Calculated properties

wurtzite GaN with La on 41.7% of the cation sites, stress-free, one quasi-random Ga28La20N48 cell by PBEsol (remark: not checked against measurements) → static dielectric constant in the c-plane, strain-clamped 21.54, static dielectric constant along c at fixed strain 23.12
gallium(III) arsenide, fluorine at the arsenic position (F_As), each chemical potential set to the energy per atom of the pure element by HSE06 (remark: not checked against measurements) → defect formation enthalpy with the Fermi energy at midgap -0.54 eV, thermodynamically stable charge state at EF = E_VBM + Eg/2 0.00 e, formation energy E_f of the defect with charge +2 for a Fermi level at the top of the valence band -1.63 eV, formation energy E_f of the defect with charge 0 for a Fermi level at the top of the valence band -0.54 eV
polar o-Hf0.5Zr0.5O2 with 3.12% of the cations replaced by Mg and 1.56% of the O sites left vacant as compensation, (111)-oriented film at -2% epitaxial strain, biaxial, one Zr16Hf15MgO63 special quasirandom structure, uniform switching through the t-phase by r2SCAN+rVV10 (remark: the tetragonal structure is distorted) → transition-state volume per cation 33.16 Å3, calculated energy gap (at the transition state) 4.43 eV
the reaction TaF5(g) + 13/4 Si3H8(g) → TaSi2(s) + 5/4 SiF4(g) + 13/2 SiH4(g) by CCSD(T) with measured sublimation enthalpies and rev-vdW-DF2's formation energy of the solid → ΔrH(298 K) -4.52 eV